First-principles data

## PbBi in P-6m2
rSCAN results
density of electronic states g(E) within roughly 0.2 eV on either side of the Fermi level: 0.551 states/eV per atom
average Fermi velocity: 11.53 10⁵ m/s
total energy with respect to the Cmmm structure: 4.18 meV/atom

## B2 AlRu in Pm-3m, no. 221, under biaxial strain of +2.4% in the (001) plane, other dimensions fixed
revTPSS results
density of electronic states g(E) within roughly 0.2 eV on either side of the Fermi level: 0.832 states/eV per atom
average Fermi velocity: 5.313 10⁵ m/s
strain energy per atom: 22.44 meV/atom
average in-plane normal stress (+ tensile, − compressive): 10.71 GPa

## κ-carbide AlCFe₃
GGA-PBE results
density of electronic states g(E) within roughly 0.2 eV on either side of the Fermi level: 0.919 states/eV per atom
spin polarization around the Fermi energy: -58.15 %
maximum site-projected spin moment: 1.075 μ_B

## FeB-type TiSi in Pnma, -3% uniaxial strain along [100]
GGA-PBE results
density of electronic states g(E) within roughly 0.2 eV on either side of the Fermi level: 0.282 states/eV per atom
strain energy per atom: 7.201 meV/atom
applied uniaxial stress (σ > 0 for tension): -5.255 GPa

## Ti₇Nb₂ intermetallic in P-6m2, no. 187
GGA-PBEsol results
density of electronic states g(E) within roughly 0.2 eV on either side of the Fermi level: 1.304 states/eV per atom

## IrCoNi₂Al₄ intermetallic in Pmmm, no. 47
GGA-PBE results
density of electronic states g(E) within roughly 0.2 eV on either side of the Fermi level: 0.449 states/eV per atom

## cubic NNb
WC results
density of electronic states g(E) within roughly 0.2 eV on either side of the Fermi level: 0.500 states/eV per atom
average Fermi velocity: 8.185 10⁵ m/s

## Pb2CGe in P3m1, at 8 GPa
WC results
density of electronic states g(E) within roughly 0.2 eV on either side of the Fermi level: 0.323 states/eV per atom